{"formula": "Cl4 Li2 Mn1", "sg": "I4̄2m, no. 121", "case": "spins up-up-down", "xc": "PBEsol+U", "max. atomic spin moment ms [Bohr magnetons]": 4.266, "energy relative to the ferromagnetically initialized state [meV per Mn atom]": -0.363}
{"formula": "ilmenite-type ZnSiO₃", "sg": "R3̄, no. 148", "case": "+2.4% uniaxial strain along [0001]", "xc": "HSE", "mean strain normal to the load axis [%]": -0.299}
{"formula": "Hg2 Po1 Te1", "sg": "P4/mmm, no. 123", "case": "+3% uniaxial strain along [110], other dimensions held", "xc": "r²SCAN", "average nearest-neighbor distance [Å]": 3.076, "min. Po–1NN distance [Å]": 3.076, "distance from Po to its farthest first-shell neighbor [Å]": 3.184}
{"formula": "Co1 Nb2 Sb1", "sg": "P2₁/m, no. 11", "xc": "r²SCAN", "bulk modulus [GPa]": 148}
{"formula": "Al5 Ni3", "sg": "C2/m, no. 12", "xc": "r²SCAN", "mean atomic volume [Å³/atom]": 12.9}
{"formula": "Na2 Ni1 O4 Pd1", "sg": "P2/m, no. 10", "case": "spins 120° spiral", "xc": "GGA-PBEsol", "net magnetic moment μ [μ_B/atom]": 0.00}
{"formula": "Fe2 Re1 Si1", "sg": "Fm3̄m, no. 225", "xc": "PET-OMat-S (machine-learned potential)", "bulk modulus [GPa]": 262}
{"formula": "wurtzite MgTe", "sg": "P6₃mc, no. 186", "xc": "LDA", "remark": "doubtful: it includes the strain energy of another functional's geometry", "E − E(P3̄m1) [meV/atom]": -87.42}
{"formula": "Ge1 S1 Se1", "sg": "P4/mbm, no. 127", "xc": "HISS+SOC", "calculated Eg [eV]": 0.00}
{"formula": "Pb6 S1 Se5", "sg": "P6̄2m, no. 189", "xc": "GGA-PBEsol", "ΔHf [eV/atom]": -0.49}
{"formula": "H2 N2 Sn1 Ti1", "sg": "P4mm, no. 99", "xc": "GGA-PBEsol", "mean atomic volume [Å³/atom]": 10.5}
{"formula": "SrMg2Ta2O8", "sg": "R3m", "xc": "r2SCAN+rVV10", "remark": "doubtful: it includes the strain energy of another functional's geometry", "ΔHf [eV/atom]": -2.91}